{"formula": "MgTaN₂", "sg": "R3̄m", "xc": "DFT-r2SCAN", "square root of the Fermi-surface average of v_F² [10⁵ m/s]": 7.10, "plasma frequency ωp along a [eV]": 6.63, "b-axis plasma energy ħω_p [eV]": 6.63, "plasma energy along the c direction [eV]": 2.87}
{"formula": "BaCaTi2O6", "sg": "I4mm", "xc": "DD-r²SCANH with spin-orbit coupling", "theoretical VBM–CBM gap [eV]": 4.28}